DFT results

Within r2SCAN+rVV10, the band of the O-H stretch of hydrogen-bonded OH bonded to Si (one mode per cell) at the reacting site before the step Zn-O-H* + HfCl4 → Zn-O-HfCl3* + HCl (earlier: ZnMe2 binds at O-H and loses Me as CH4, then H2O replaces the grafted group's Me with OH, releasing CH4) on hydroxylated α-cristobalite SiO2(101) (single silanols, 4.9 OH/nm²) (1.6 nm² cell) is found to have a mean internuclear distance r of the bonds taking part in the stretch of 1.002 Å, a bond-parallel Cartesian force constant k_∥ between the two bonded atoms of 32.2 eV/Å² and a H···O hydrogen bond distance of 1.62 Å.